* TaAl$_3$ intermetallic [I4/mmm], D0₂₂ structure, equibiaxial tensile loading of the (110) plane, plane normal stress-free: DFT (PBEsol) average in-plane true stress at 0.8% biaxial strain 2.69 GPa, average in-plane true stress at 2% biaxial strain 6.35 GPa, average in-plane true stress at 4% biaxial strain 11.5 GPa, average in-plane true stress at 6% biaxial strain 15.6 GPa, average in-plane true stress at 8% biaxial strain 18.8 GPa, average in-plane true stress at 10% biaxial strain 21.1 GPa